PBEsol predicts that a neutral missing H atom (site 2 of 2) in KGeH₃ (Pmn2₁) (simulation box of 40 atoms) has a mean radial shift ⟨Δr⟩ of the defect's first neighbours (negative if inward) of -0.181 Å and a displacement d_max of the most displaced host atom of 0.271 Å. r2SCAN predicts that a neutral missing Se atom (4-fold site) in La₂Se₃ (P2₁/m) (simulation box of 30 atoms) has a mean radial shift ⟨Δr⟩ of the defect's first neighbours (negative if inward) of 0.229 Å and a displacement d_max of the most displaced host atom of 0.340 Å. r2SCAN gives a neutral missing Rb atom (next to 4 Au and 2 I) in Rb₃AuI₂ (I4/mmm) (simulation box of 30 atoms) a mean radial shift ⟨Δr⟩ of the defect's first neighbours (negative if inward) of 0.612 Å and a displacement d_max of the most displaced host atom of 1.257 Å. r2SCAN gives neutral antisite N on the C sublattice (site 1 of 2) in Hf₈Al₂C₃N₃ (P-3m1) (simulation box of 48 atoms) a mean radial shift ⟨Δr⟩ of the defect's first neighbours (negative if inward) of 0.003 Å and a displacement d_max of the most displaced host atom of 0.028 Å. r2SCAN gives neutral antisite Si on the vanadium sublattice (site 1 of 5) in V₁₂NiSi₃ (Pmmm) (simulation box of 32 atoms) a mean radial shift ⟨Δr⟩ of the defect's first neighbours (negative if inward) of 0.013 Å and a displacement d_max of the most displaced host atom of 0.110 Å. r2SCAN gives a neutral missing Al atom in ordered In₀.₇₅Al₀.₂₅N (Pmm2) (simulation box of 32 atoms) a mean radial shift ⟨Δr⟩ of the defect's first neighbours (negative if inward) of 0.391 Å and a displacement d_max of the most displaced host atom of 0.483 Å. r2SCAN gives a neutral Cu vacancy (16-fold site) in LaCu5 (F-43m) (24-atom cell) a mean radial shift ⟨Δr⟩ of the defect's first neighbours (negative if inward) of 0.035 Å and a displacement d_max of the most displaced host atom of 0.067 Å. r2SCAN predicts that a neutral missing In atom (site 2 of 2) in In₂Al₂BAs₅ (R3m) (simulation box of 40 atoms) has a mean radial shift ⟨Δr⟩ of the defect's first neighbours (negative if inward) of -0.368 Å and a displacement d_max of the most displaced host atom of 0.455 Å. PBEsol predicts that a neutral Ge vacancy (site 4 of 11) in SnGe11Si4 (P1) (32-atom cell) has a mean radial shift ⟨Δr⟩ of the defect's first neighbours (negative if inward) of -0.263 Å and a displacement d_max of the most displaced host atom of 0.577 Å. r2SCAN predicts that a neutral Ba vacancy in Ba2SrHf2O7 (I4/mmm) (24-atom cell) has a mean radial shift ⟨Δr⟩ of the defect's first neighbours (negative if inward) of 0.062 Å and a displacement d_max of the most displaced host atom of 0.164 Å. r2SCAN predicts that a neutral Fe vacancy in TaRuFeAl (F-43m) (32-atom cell) has a mean radial shift ⟨Δr⟩ of the defect's first neighbours (negative if inward) of -0.029 Å and a displacement d_max of the most displaced host atom of 0.043 Å. r2SCAN predicts that a neutral missing B atom (site 3 of 5) in LiB₆C (Amm2) (simulation box of 64 atoms) has a mean radial shift ⟨Δr⟩ of the defect's first neighbours (negative if inward) of 0.048 Å and a displacement d_max of the most displaced host atom of 0.254 Å. r2SCAN predicts that a neutral missing Cu atom (site 1 of 2) in Cu₄ZnAl₃ (Pmma) (simulation box of 32 atoms) has a mean radial shift ⟨Δr⟩ of the defect's first neighbours (negative if inward) of -0.032 Å and a displacement d_max of the most displaced host atom of 0.186 Å. r2SCAN gives a neutral missing Ge atom in CoAl₆Ge₂ (P31m) (simulation box of 27 atoms) a mean radial shift ⟨Δr⟩ of the defect's first neighbours (negative if inward) of -0.098 Å and a displacement d_max of the most displaced host atom of 0.175 Å. r2SCAN predicts that neutral antisite Cu on the In sublattice in Y₃Cu₂In₃ (P31m) (simulation box of 24 atoms) has a mean radial shift ⟨Δr⟩ of the defect's first neighbours (negative if inward) of -0.081 Å and a displacement d_max of the most displaced host atom of 0.243 Å. r2SCAN gives a neutral O vacancy in MnPbTeO6 (P312) (27-atom cell) (remark: not the ground state) a mean radial shift ⟨Δr⟩ of the defect's first neighbours (negative if inward) of -0.023 Å and a displacement d_max of the most displaced host atom of 0.255 Å. r2SCAN gives a neutral Br vacancy (site 2 of 3) in La4Br5Cl (C2/m) (30-atom cell) a mean radial shift ⟨Δr⟩ of the defect's first neighbours (negative if inward) of -0.041 Å and a displacement d_max of the most displaced host atom of 0.135 Å. r2SCAN gives a neutral missing Ga atom in Sc₄RhZnGa₂ (R-3m) (simulation box of 32 atoms) a mean radial shift ⟨Δr⟩ of the defect's first neighbours (negative if inward) of -0.092 Å and a displacement d_max of the most displaced host atom of 0.178 Å. r2SCAN gives a neutral missing Te atom (next to 2 Cd and 2 Mg) in Mg₂Cd₃Se₂Te₃ (Imm2) (simulation box of 30 atoms) a mean radial shift ⟨Δr⟩ of the defect's first neighbours (negative if inward) of -0.183 Å and a displacement d_max of the most displaced host atom of 0.837 Å. PBEsol gives a neutral Si-on-Mn antisite (site 2 of 4) in Mn13Si3 (Pm-3m) (32-atom cell) a mean radial shift ⟨Δr⟩ of the defect's first neighbours (negative if inward) of 0.012 Å and a displacement d_max of the most displaced host atom of 0.016 Å. r2SCAN gives a neutral Al-on-Rh antisite in TiRh4Zn2Al (P4/mmm) (32-atom cell) a mean radial shift ⟨Δr⟩ of the defect's first neighbours (negative if inward) of 0.067 Å and a displacement d_max of the most displaced host atom of 0.113 Å. r2SCAN predicts that neutral antisite Ca on the Sr sublattice in SrCaPt (F-43m) (simulation box of 48 atoms) has a mean radial shift ⟨Δr⟩ of the defect's first neighbours (negative if inward) of -0.068 Å and a displacement d_max of the most displaced host atom of 0.068 Å. r2SCAN predicts that a neutral missing Zr atom (site 1 of 2) in Zr₄InTe₈ (R-3m) (simulation box of 26 atoms) has a mean radial shift ⟨Δr⟩ of the defect's first neighbours (negative if inward) of -0.128 Å and a displacement d_max of the most displaced host atom of 0.739 Å. r2SCAN gives a neutral missing Al atom in johachidolite (CaAlB₃O₇) (simulation box of 48 atoms) a mean radial shift ⟨Δr⟩ of the defect's first neighbours (negative if inward) of 0.145 Å and a displacement d_max of the most displaced host atom of 0.247 Å. r2SCAN gives neutral antisite Pd on the In sublattice (next to 7 Pd and 1 Pt) in PtPd₃In₄ (R-3m) (simulation box of 32 atoms) a mean radial shift ⟨Δr⟩ of the defect's first neighbours (negative if inward) of 0.080 Å and a displacement d_max of the most displaced host atom of 0.221 Å. r2SCAN predicts that a neutral Sn-on-Zr antisite (site 2 of 2) in ZrSnS2Se2 (Cm) (24-atom cell) has a mean radial shift ⟨Δr⟩ of the defect's first neighbours (negative if inward) of 0.010 Å and a displacement d_max of the most displaced host atom of 0.165 Å. r2SCAN predicts that a neutral missing Sb atom (5-fold site) in Sr₂Ir₄InSb₃ (P-4m2) (simulation box of 40 atoms) has a mean radial shift ⟨Δr⟩ of the defect's first neighbours (negative if inward) of -0.083 Å and a displacement d_max of the most displaced host atom of 0.272 Å. r2SCAN gives a neutral La-on-Pt antisite (site 2 of 5) in La2Pt8P (Cm) (33-atom cell) (remark: doubtful: the result may have an error that comes from the set-up or the analysis) a mean radial shift ⟨Δr⟩ of the defect's first neighbours (negative if inward) of 0.306 Å. r2SCAN gives neutral antisite Al on the Ga sublattice (site 2 of 2) in Ga₄Al₃As₇ (R3) (simulation box of 42 atoms) a mean radial shift ⟨Δr⟩ of the defect's first neighbours (negative if inward) of -0.001 Å and a displacement d_max of the most displaced host atom of 0.003 Å. r2SCAN predicts that a neutral missing Ta atom (site 2 of 2) in HfTaNbN₃ (P3m1) (simulation box of 48 atoms) has a mean radial shift ⟨Δr⟩ of the defect's first neighbours (negative if inward) of 0.057 Å and a displacement d_max of the most displaced host atom of 0.103 Å. PBEsol gives neutral antisite Co on the Sc sublattice in ScCoBN (P4/nmm) (simulation box of 32 atoms) a mean radial shift ⟨Δr⟩ of the defect's first neighbours (negative if inward) of 0.036 Å and a displacement d_max of the most displaced host atom of 0.052 Å. r2SCAN gives a neutral missing Rb atom in RbAgI₂ (I-4m2) (simulation box of 36 atoms) a mean radial shift ⟨Δr⟩ of the defect's first neighbours (negative if inward) of 0.036 Å and a displacement d_max of the most displaced host atom of 0.150 Å.